Computed values

zinc-blende GaAs (F$\bar{4}$3m), Sn$_{Ga}$, +1 charge state, 1 × 10²⁰ defects per cm³, excluding phonon scattering by free carriers | HSE06 (partly with r²SCAN force constants) + T-matrix and Boltzmann transport (remark: the same calculation in r2SCAN missed its lab check on dopants that give free carriers; the defect's scattering is probably a little low) | average phonon-defect scattering rate at 0.5 THz: 0.0067 ns⁻¹ | average phonon-defect scattering rate at 1 THz: 0.15 ns⁻¹ | average phonon-defect scattering rate at 1.5 THz: 1.6 ns⁻¹ | average phonon-defect scattering rate at 2 THz: 20 ns⁻¹ | average phonon-defect scattering rate at 3 THz: 14 ns⁻¹ | average phonon-defect scattering rate at 4 THz: 2.9 ns⁻¹
wurtzite AlN (P63mc), W on Al's site, charge +1, 2 unpaired electrons, no free-carrier scattering, 1e20 defects/cm³ | PBEsol (partly with r²SCAN force constants) + T-matrix and Boltzmann transport (remark: the same calculation in r2SCAN missed its lab check on dopants that give free carriers; the defect's scattering is probably a little low; leaves out scattering by the defect's spin or reorientation) | average phonon-defect scattering rate at 2 THz: 27 ns⁻¹ | average phonon-defect scattering rate at 3 THz: 230 ns⁻¹ | average phonon-defect scattering rate at 4 THz: 280 ns⁻¹ | average phonon-defect scattering rate at 6 THz: 88 ns⁻¹ | average phonon-defect scattering rate at 8 THz: 100 ns⁻¹ | average phonon-defect scattering rate at 12 THz: 97 ns⁻¹
β-Ga$_{2}$O$_{3}$ (C2/m), Y$_{Ga}$, 1 × 10²⁰ charge-neutral defects per cm³ on octahedral gallium sites | r²SCAN + T-matrix and Boltzmann transport (remark: this method missed its lab check) | average phonon-defect scattering rate at 1.5 THz: 2.5 ns⁻¹ | average phonon-defect scattering rate at 2 THz: 20 ns⁻¹ | average phonon-defect scattering rate at 3 THz: 70 ns⁻¹ | average phonon-defect scattering rate at 4 THz: 67 ns⁻¹ | average phonon-defect scattering rate at 6 THz: 48 ns⁻¹
4H-SiC (P6$_{3}$mc), Mg$_{C}$, 4H phase, k site of the C sublattice, net charge +4, off-center relaxation of Mg to a vacancy–interstitial-type geometry, N$_{def}$ = 1 x 10^20 cm^-3, no phonon scattering by free electrons or holes | PBEsol (partly with r²SCAN force constants) + T-matrix and Boltzmann transport (remark: the same calculation in r2SCAN missed its lab check on dopants that give free carriers; the defect's scattering is probably a little low; from a small supercell, whose images affect the defect strongly; rough, as an atom is too loosely held to be harmonic) | average phonon-defect scattering rate at 2 THz: 68 ns⁻¹ | average phonon-defect scattering rate at 3 THz: 7.9 ns⁻¹ | average phonon-defect scattering rate at 4 THz: 16 ns⁻¹ | average phonon-defect scattering rate at 6 THz: 140 ns⁻¹ | average phonon-defect scattering rate at 8 THz: 180 ns⁻¹ | average phonon-defect scattering rate at 12 THz: 200 ns⁻¹
wurtzite BeO, Li$_{i}$, +1 charge state, 1 × 10²⁰ defects per cm³, excluding phonon scattering by free carriers | HSE06 (partly with r²SCAN force constants) + T-matrix and Boltzmann transport (remark: the same calculation in r2SCAN missed its lab check on dopants that give free carriers; the defect's scattering is probably a little low) | average phonon-defect scattering rate at 3 THz: 0.10 ns⁻¹ | average phonon-defect scattering rate at 4 THz: 0.36 ns⁻¹ | average phonon-defect scattering rate at 6 THz: 2.0 ns⁻¹ | average phonon-defect scattering rate at 8 THz: 7.0 ns⁻¹ | average phonon-defect scattering rate at 12 THz: 64 ns⁻¹ | average phonon-defect scattering rate at 16 THz: 96 ns⁻¹
corundum (Al$_{2}$O$_{3}$), Se$_{O}$, N$_{defect}$ = 1E+20 cm-3, zero defect charge | PBEsol (partly with r²SCAN force constants) + T-matrix and Boltzmann transport (remark: the same calculation in r2SCAN missed its lab check) | average phonon-defect scattering rate at 2 THz: 1.5 ns⁻¹ | average phonon-defect scattering rate at 3 THz: 16 ns⁻¹ | average phonon-defect scattering rate at 4 THz: 160 ns⁻¹ | average phonon-defect scattering rate at 6 THz: 230 ns⁻¹ | average phonon-defect scattering rate at 8 THz: 170 ns⁻¹ | average phonon-defect scattering rate at 12 THz: 200 ns⁻¹
zinc-blende BP (F-43m), C on P's site, charge -1, no free-carrier scattering, 1e20 defects/cm³ | PBEsol (partly with r²SCAN force constants) + T-matrix and Boltzmann transport (remark: the same calculation in r2SCAN missed its lab check on dopants that give free carriers; from a small supercell, whose images affect the defect strongly) | average phonon-defect scattering rate at 1.5 THz: 0.014 ns⁻¹ | average phonon-defect scattering rate at 2 THz: 0.044 ns⁻¹ | average phonon-defect scattering rate at 3 THz: 0.22 ns⁻¹ | average phonon-defect scattering rate at 4 THz: 0.71 ns⁻¹ | average phonon-defect scattering rate at 6 THz: 5.3 ns⁻¹ | average phonon-defect scattering rate at 8 THz: 26 ns⁻¹
zinc-blende GeSi (F$\bar{4}$3m), substitutional vanadium on the Si site, ordered configuration, -1 charge state, 2 unpaired spins, carrier scattering excluded, defect density 1e20 cm⁻³ | PBEsol (partly with r²SCAN force constants) + T-matrix and Boltzmann transport (remark: the same calculation in r2SCAN missed its lab check on dopants that give free carriers; leaves out scattering by the defect's spin or reorientation; from a small supercell, whose images affect the defect strongly; the real, disordered material conducts heat much less well) | average phonon-defect scattering rate at 0.5 THz: 0.046 ns⁻¹ | average phonon-defect scattering rate at 1 THz: 0.89 ns⁻¹ | average phonon-defect scattering rate at 1.5 THz: 7.4 ns⁻¹ | average phonon-defect scattering rate at 2 THz: 160 ns⁻¹ | average phonon-defect scattering rate at 3 THz: 92 ns⁻¹ | average phonon-defect scattering rate at 4 THz: 75 ns⁻¹
rutile SnO$_{2}$ (P4$_{2}$/mnm), Ca$_{Sn}$, -2 charge state, 1 × 10²⁰ defects per cm³, excluding phonon scattering by free carriers | PBEsol (partly with r²SCAN force constants) + T-matrix and Boltzmann transport (remark: the same calculation in r2SCAN missed its lab check on dopants that give free carriers; the defect's scattering is probably a little low) | average phonon-defect scattering rate at 1.5 THz: 0.99 ns⁻¹ | average phonon-defect scattering rate at 2 THz: 2.9 ns⁻¹ | average phonon-defect scattering rate at 3 THz: 43 ns⁻¹ | average phonon-defect scattering rate at 4 THz: 60 ns⁻¹ | average phonon-defect scattering rate at 6 THz: 120 ns⁻¹ | average phonon-defect scattering rate at 8 THz: 83 ns⁻¹
ZnInGaO$_{4}$ (zinc indium gallium oxide) (R3m), S$_{O}$, ordered model, O site with 1 Ga and 3 Zn nearest neighbors, neutral defect density 1e20 cm⁻³ | HSE06 (partly with r²SCAN force constants) + T-matrix and Boltzmann transport (remark: the same calculation in r2SCAN missed its lab check; the real, disordered material conducts heat much less well) | average phonon-defect scattering rate at 0.5 THz: 0.0048 ns⁻¹ | average phonon-defect scattering rate at 1 THz: 0.092 ns⁻¹ | average phonon-defect scattering rate at 1.5 THz: 0.74 ns⁻¹ | average phonon-defect scattering rate at 2 THz: 5.6 ns⁻¹ | average phonon-defect scattering rate at 3 THz: 50 ns⁻¹ | average phonon-defect scattering rate at 4 THz: 44 ns⁻¹
zinc-blende InP (F-43m), Sn on In's site, charge +1, no free-carrier scattering, 1e20 defects/cm³ | HSE06 (partly with r²SCAN force constants) + T-matrix and Boltzmann transport (remark: the same calculation in r2SCAN missed its lab check on dopants that give free carriers; the defect's scattering is probably a little low) | average phonon-defect scattering rate at 0.5 THz: 0.0027 ns⁻¹ | average phonon-defect scattering rate at 1 THz: 0.053 ns⁻¹ | average phonon-defect scattering rate at 1.5 THz: 0.73 ns⁻¹ | average phonon-defect scattering rate at 2 THz: 9.4 ns⁻¹ | average phonon-defect scattering rate at 3 THz: 20 ns⁻¹
C (Fd$\bar{3}$m), Ce$_{C}$, +2 charge state, 1 × 10²⁰ defects per cm³, excluding phonon scattering by free carriers | HSE06 (partly with r²SCAN force constants) + T-matrix and Boltzmann transport (remark: the same calculation in r2SCAN missed its lab check on dopants that give free carriers; from a small supercell, whose images affect the defect strongly) | average phonon-defect scattering rate at 4 THz: 22 ns⁻¹ | average phonon-defect scattering rate at 6 THz: 310 ns⁻¹ | average phonon-defect scattering rate at 8 THz: 360 ns⁻¹ | average phonon-defect scattering rate at 12 THz: 79 ns⁻¹ | average phonon-defect scattering rate at 16 THz: 140 ns⁻¹ | average phonon-defect scattering rate at 24 THz: 160 ns⁻¹
MgO (Fm-3m), Ag on Mg's site, charge -1, no free-carrier scattering, 1e20 defects/cm³ | r²SCAN + T-matrix and Boltzmann transport (remark: this method missed its lab check on dopants that give free carriers; the defect's scattering is probably a little low) | average phonon-defect scattering rate at 2 THz: 3.1 ns⁻¹ | average phonon-defect scattering rate at 3 THz: 240 ns⁻¹ | average phonon-defect scattering rate at 4 THz: 95 ns⁻¹ | average phonon-defect scattering rate at 6 THz: 42 ns⁻¹ | average phonon-defect scattering rate at 8 THz: 90 ns⁻¹ | average phonon-defect scattering rate at 12 THz: 180 ns⁻¹
diamond cubic Si (Fd-3m), As on Si's site, charge +1, no free-carrier scattering, 1e20 defects/cm³ | r²SCAN + T-matrix and Boltzmann transport (remark: this method missed its lab check on dopants that give free carriers) | average phonon-defect scattering rate at 1 THz: 0.080 ns⁻¹ | average phonon-defect scattering rate at 1.5 THz: 0.49 ns⁻¹ | average phonon-defect scattering rate at 2 THz: 2.1 ns⁻¹ | average phonon-defect scattering rate at 3 THz: 37 ns⁻¹ | average phonon-defect scattering rate at 4 THz: 84 ns⁻¹ | average phonon-defect scattering rate at 6 THz: 41 ns⁻¹
B3 AlP, Na$_{Al}$, -2 charge state, 1 × 10²⁰ defects per cm³, excluding phonon scattering by free carriers | PBEsol (partly with r²SCAN force constants) + T-matrix and Boltzmann transport (remark: the same calculation in r2SCAN missed its lab check on dopants that give free carriers; the defect's scattering is probably a little low) | average phonon-defect scattering rate at 1 THz: 0.49 ns⁻¹ | average phonon-defect scattering rate at 1.5 THz: 4.4 ns⁻¹ | average phonon-defect scattering rate at 2 THz: 230 ns⁻¹ | average phonon-defect scattering rate at 3 THz: 100 ns⁻¹ | average phonon-defect scattering rate at 4 THz: 99 ns⁻¹ | average phonon-defect scattering rate at 6 THz: 82 ns⁻¹
c-BN, Sb$_{B}$, N$_{defect}$ = 1E+20 cm-3, zero defect charge | r²SCAN + T-matrix and Boltzmann transport (remark: this method missed its lab check) | average phonon-defect scattering rate at 3 THz: 4.4 ns⁻¹ | average phonon-defect scattering rate at 4 THz: 29 ns⁻¹ | average phonon-defect scattering rate at 6 THz: 680 ns⁻¹ | average phonon-defect scattering rate at 8 THz: 220 ns⁻¹ | average phonon-defect scattering rate at 12 THz: 230 ns⁻¹ | average phonon-defect scattering rate at 16 THz: 180 ns⁻¹
zinc-blende AlAs (F-43m), Fe on Al's site, charge -1, 4 unpaired electrons, no free-carrier scattering, 1e20 defects/cm³ | r²SCAN + T-matrix and Boltzmann transport (remark: this method missed its lab check on dopants that give free carriers; the defect's scattering is probably a little low; leaves out scattering by the defect's spin or reorientation) | average phonon-defect scattering rate at 0.5 THz: 0.013 ns⁻¹ | average phonon-defect scattering rate at 1 THz: 0.25 ns⁻¹ | average phonon-defect scattering rate at 1.5 THz: 1.9 ns⁻¹ | average phonon-defect scattering rate at 2 THz: 24 ns⁻¹ | average phonon-defect scattering rate at 3 THz: 61 ns⁻¹ | average phonon-defect scattering rate at 4 THz: 44 ns⁻¹
beta-Si$_{3}$N$_{4}$, Nb$_{Si}$, +1 charge state, 1 × 10²⁰ defects per cm³, excluding phonon scattering by free carriers | HSE06 (partly with r²SCAN force constants) + T-matrix and Boltzmann transport (remark: the same calculation in r2SCAN missed its lab check on dopants that give free carriers; the defect's scattering is probably a little low; this method makes the pure crystal's conductivity far too high) | average phonon-defect scattering rate at 2 THz: 2.4 ns⁻¹ | average phonon-defect scattering rate at 3 THz: 43 ns⁻¹ | average phonon-defect scattering rate at 4 THz: 180 ns⁻¹ | average phonon-defect scattering rate at 6 THz: 180 ns⁻¹ | average phonon-defect scattering rate at 8 THz: 130 ns⁻¹ | average phonon-defect scattering rate at 12 THz: 110 ns⁻¹
B4 ZnO, Sc$_{Zn}$, +1 charge state, 1 × 10²⁰ defects per cm³, excluding phonon scattering by free carriers | r²SCAN + T-matrix and Boltzmann transport (remark: this method missed its lab check on dopants that give free carriers; the defect's scattering is probably a little low) | average phonon-defect scattering rate at 1.5 THz: 2.1 ns⁻¹ | average phonon-defect scattering rate at 2 THz: 6.2 ns⁻¹ | average phonon-defect scattering rate at 3 THz: 18 ns⁻¹ | average phonon-defect scattering rate at 4 THz: 15 ns⁻¹
zinc-blende AlSb, B$_{Al}$, N$_{defect}$ = 1E+20 cm-3, zero defect charge | PBEsol (partly with r²SCAN force constants) + T-matrix and Boltzmann transport (remark: the same calculation in r2SCAN missed its lab check) | average phonon-defect scattering rate at 0.5 THz: 0.033 ns⁻¹ | average phonon-defect scattering rate at 1 THz: 0.83 ns⁻¹ | average phonon-defect scattering rate at 1.5 THz: 16 ns⁻¹ | average phonon-defect scattering rate at 2 THz: 67 ns⁻¹ | average phonon-defect scattering rate at 3 THz: 72 ns⁻¹
wurtzite GaN, Ge$_{Ga}$, +1 charge state, 1 × 10²⁰ defects per cm³, excluding phonon scattering by free carriers | PBEsol (partly with r²SCAN force constants) + T-matrix and Boltzmann transport (remark: the same calculation in r2SCAN missed its lab check on dopants that give free carriers; the defect's scattering is probably a little low) | average phonon-defect scattering rate at 1 THz: 0.0033 ns⁻¹ | average phonon-defect scattering rate at 1.5 THz: 0.018 ns⁻¹ | average phonon-defect scattering rate at 2 THz: 0.059 ns⁻¹ | average phonon-defect scattering rate at 3 THz: 0.37 ns⁻¹ | average phonon-defect scattering rate at 4 THz: 1.9 ns⁻¹ | average phonon-defect scattering rate at 6 THz: 8.0 ns⁻¹
zinc-blende GaP (F-43m), W on Ga's site, charge +1, 2 unpaired electrons, no free-carrier scattering, 1e20 defects/cm³ | PBEsol (partly with r²SCAN force constants) + T-matrix and Boltzmann transport (remark: the same calculation in r2SCAN missed its lab check on dopants that give free carriers; the defect's scattering is probably a little low; leaves out scattering by the defect's spin or reorientation; from a small supercell, whose images affect the defect strongly) | average phonon-defect scattering rate at 0.5 THz: 0.038 ns⁻¹ | average phonon-defect scattering rate at 1 THz: 0.78 ns⁻¹ | average phonon-defect scattering rate at 1.5 THz: 7.2 ns⁻¹ | average phonon-defect scattering rate at 2 THz: 68 ns⁻¹ | average phonon-defect scattering rate at 3 THz: 54 ns⁻¹